First-principles data

monoclinic YHf2Zr3N6 (1 0 0) [C2/m], film 20.6 angstroms in thickness / r2SCAN+D3(BJ) / surface energy γ 2.05 J/m²
hexagonal Mg4IrRhGe2 (11-20) [P-6m2], film 8.5 angstroms in thickness / r2SCAN / surface energy γ 1.26 J/m²